Simulation summary

crystal  case  theory  remark  result
the aqueous cleavage of the Si-O bond of Si(OSi(OH)3)(OH)2-OSi(OH)3 (a cluster model of SiO2) by OH⁻  3 further explicit waters, etchant at 1 mol/L, associative path  LC-ωPBE-D3(BJ)/SMD//B3LYP-D4  this method missed its lab check  Gibbs free energy of association of the separated reactants into the reactant complex at 25 °C -37.8 kJ mol⁻¹; Gibbs energy of activation for TS1 measured from the separated reactants (Si-O formation and H transfer, 25 °C) 9.8 kJ mol⁻¹; ΔG(INT) vs. separated reactants (adduct, 25 °C) -1.7 kJ mol⁻¹; free energy of the second transition state (Si–O bond breaking) relative to the isolated reactants at 25 °C 19.2 kJ mol⁻¹; Gibbs free energy of the product complex relative to the separated reactants at 25 °C -20.9 kJ mol⁻¹
HF-aided attack of water that breaks the Ge–Ge bond of the Ge cluster model Ge(GeH3)(OH)2-GeH3 in the aqueous phase  3 more waters included explicitly, 1 mol dm⁻³ etchant, proceeds directly with no adduct  ωB97M-V/SMD//B3LYP-D4  this method missed its lab check  Gibbs free energy of association of the separated reactants into the reactant complex at 25 °C 17.1 kJ mol⁻¹; Gibbs energy of the first transition state relative to the separated reactants (Ge-O forms, Ge-Ge breaks and 3 H transfers, 25 °C) 144.6 kJ/mol; ΔG of the intermediate vs. separated reactants (bond broken, new group bound to the center, 25 °C) 140.7 kJ mol⁻¹; G(TS2, 2 H transfers) − G(separated reactants) at 25 °C 147.5 kJ mol⁻¹; Gibbs free energy of the product complex relative to the separated reactants at 25 °C 9.9 kJ mol⁻¹
Ti–O bond cleavage in Ti(OH)2F-OTi(OH)3 (a cluster model of TiO2) by HCl in aqueous solution  explicit solvation by 3 extra waters, 1 molar etchant in preassociated form, bond from metal to entering group formed first  r2SCAN-D4/SMD//B3LYP-D4  this method missed its lab check; includes the metal's uptake of water; the metal may hold too few waters; forms with a further bridge, which can be much lower, were left out  Gibbs free energy of association of the separated reactants into the reactant complex at 25 °C -21.5 kJ mol⁻¹; relative Gibbs energy of TS1 (Ti-Cl formation, 25 °C, separated reactants taken as zero) 5.9 kJ mol⁻¹; ΔG for forming the first intermediate, with the bond unbroken and a new non-water ligand on the metal, from the separate reactants at 25 °C -20.9 kJ mol⁻¹; ΔG(separated reactants → TS2) at 25 °C (H transfer) 1.5 kJ mol⁻¹; ΔG(separated reactants → Int2) at 25 °C, with the bond still intact and a new ligand other than water on the metal 2.5 kJ mol⁻¹; TS3 free energy vs. free reactants (Ti-O bond rupture, 25 °C) 13.6 kJ mol⁻¹
the aqueous cleavage of the Si-Si bond of Si(OH)3-SiH2OH (a cluster model of silicon) by OH⁻  3 further explicit waters, etchant at 1 mol/L, associative path  LC-ωPBE-D3(BJ)/SMD//B3LYP-D4  this method missed its lab check  Gibbs free energy of association of the separated reactants into the reactant complex at 25 °C -10.3 kJ mol⁻¹; relative Gibbs energy of TS1 (Si-O formation, 25 °C, separated reactants taken as zero) 37.0 kJ mol⁻¹; relative free energy ΔG of the adduct IM1 at 25 °C (separated reactants taken as zero) 12.3 kJ mol⁻¹; ΔG(separated reactants → TS2) for Si–Si bond cleavage at 25 °C 44.2 kJ mol⁻¹; ΔG of the second intermediate vs. separated reactants (bond broken, new group bound to the center, 25 °C) 8.9 kJ mol⁻¹; ΔG(TS3, H transfer) vs. separated reactants at 25 °C 2.6 kJ mol⁻¹